Simulation summary

Within r2SCAN+rVV10, one S atom on free-standing pristine monolayer 1H-WSe2 (remark: bonds of the sheet break open; the guest pulls one of the sheet's atoms from its place; a trap on the path costs more to leave; the atom probably desorbs more easily than it passes) is found to have a ZPE correction to the sheet-crossing activation energy from the adsorbed state of 0.03 eV.